[PBEsol on r2SCAN+rVV10 geometries] slab model of the orthorhombic Pca21 Hf0.5Zr0.5O2 (100) surface (free-standing, 6 cation layers), polarization along the c axis, alternating Hf/Zr layers, coverage of 3 H2O per 26 Å² on each surface (remark: not checked against measurements; some molecules are loosely bound and turn easily; sensitive to the arrangement of H): ΔE_vac (P+ surface minus P− surface) = -1.22 eV
[PBEsol on r2SCAN+rVV10 geometries] a free-standing (101) film of 8 cation layers cut from polar orthorhombic (Pca21) HfO2, polar axis c, with 2 × (OH⁻ added on the positive face and H⁺ added on the negative face) per 36 Å² cell (remark: not checked against measurements; sensitive to the arrangement of H): ΔE_vac (P+ surface minus P− surface) = 0.00 eV
[LDA on r2SCAN+rVV10 geometries] a free-standing (011) film of 5 cation layers cut from polar orthorhombic (Pca21) ZrO2, polar axis c, bare (remark: not checked against measurements; it may have no barrier to the lower form; only metastable): ΔE_vac (P+ surface minus P− surface) = -1.21 eV